r²SCAN gives Cs2NaErF6 (Fm-3m) a Cs 5p electron count per atom (filled states) of 5.9, an occupied Cs 5p band center relative to the valence band maximum of -4.11 eV, an Er 5d electron count per atom (filled states) of 1.1, an occupied Er 5d band center relative to the valence band maximum of -1.41 eV, a F 2p electron count per atom (filled states) of 5.7 and an occupied F 2p band center relative to the valence band maximum of -0.60 eV. r²SCAN+rVV10 gives SrAl2Br8 (P2/c) an Al 3p electron count per atom (filled states) of 1.6, a Br 4p electron count per atom (filled states) of 5.5 and an occupied Br 4p band center relative to the valence band maximum of -1.41 eV. r²SCAN predicts that Y2RuAuAl4 (Amm2) has an Y 4d electron count per atom (filled states) of 2.1, an occupied Y 4d band centre relative to E_F of -2.27 eV, a Ru 4d electron count per atom (filled states) of 7.6, an occupied Ru 4d band centre relative to E_F of -2.07 eV, an Au 5d electron count per atom (filled states) of 9.5 and an occupied Au 5d band centre relative to E_F of -5.96 eV. r²SCAN+rVV10 predicts that CsLiOsCl6 (P312) has a Cs 5p electron count per atom (filled states) of 6.0, an occupied Cs 5p band center relative to the valence band maximum of -7.91 eV, an Os 5d electron count per atom (filled states) of 6.0, an occupied Os 5d band center relative to the valence band maximum of -3.56 eV, a Cl 3p electron count per atom (filled states) of 5.5 and an occupied Cl 3p band center relative to the valence band maximum of -3.32 eV. r²SCAN+rVV10 predicts that rocksalt LaS has a La 5d electron count per atom (filled states) of 2.1, a La 4f electron count per atom (filled states) of 0.2, an occupied La 4f band centre relative to E_F of -2.43 eV, a S 3p electron count per atom (filled states) of 4.5 and an occupied S 3p band centre relative to E_F of -4.65 eV. r²SCAN predicts that TbReB4 (Pbam) has a Tb 5d electron count per atom (filled states) of 2.1, an occupied Tb 5d band centre relative to E_F of -4.35 eV, a Re 5d electron count per atom (filled states) of 5.7, an occupied Re 5d band centre relative to E_F of -3.71 eV, a B 2p electron count per atom (filled states) of 2.5 and an occupied B 2p band centre relative to E_F of -5.03 eV. r²SCAN+U predicts that CmTiO3 (Pnma) has an O 2p electron count per atom (filled states) of 4.9 and an occupied O 2p band center relative to the valence band maximum of -5.01 eV. r²SCAN predicts that Ba8AgAu2N (Cmmm) has a Ba 5p electron count per atom (filled states) of 6.0, an occupied Ba 5p band centre relative to E_F of -14.46 eV, an Ag 4d electron count per atom (filled states) of 9.9, an occupied Ag 4d band centre relative to E_F of -5.17 eV, an Au 5d electron count per atom (filled states) of 9.8 and an occupied Au 5d band centre relative to E_F of -4.76 eV. r²SCAN gives Ni3Zn2 (R-3m) a Ni 3d electron count per atom (filled states) of 9.0, an occupied Ni 3d band centre relative to E_F of -1.61 eV, a Zn 3d electron count per atom (filled states) of 10 and an occupied Zn 3d band centre relative to E_F of -7.40 eV. r²SCAN+rVV10 gives C14H12BClN2O2 (C2/m) an O 2p electron count per atom (filled states) of 4.9, an occupied O 2p band center relative to the valence band maximum of -3.30 eV, a N 2p electron count per atom (filled states) of 3.6, an occupied N 2p band center relative to the valence band maximum of -3.62 eV, a Cl 3p electron count per atom (filled states) of 5.1 and an occupied Cl 3p band center relative to the valence band maximum of -2.72 eV. r²SCAN predicts that Fe4Co3 (R3m) has a Fe 3d electron count per atom (filled states) of 6.7, an occupied Fe 3d band centre relative to E_F of -2.85 eV, a Co 3d electron count per atom (filled states) of 7.7 and an occupied Co 3d band centre relative to E_F of -2.99 eV. r²SCAN gives Ti2Pd2Au3 (C2/m) a Ti 3d electron count per atom (filled states) of 2.8, an occupied Ti 3d band centre relative to E_F of -2.37 eV, a Pd 4d electron count per atom (filled states) of 9.3, an occupied Pd 4d band centre relative to E_F of -3.46 eV, an Au 5d electron count per atom (filled states) of 9.6 and an occupied Au 5d band centre relative to E_F of -5.29 eV.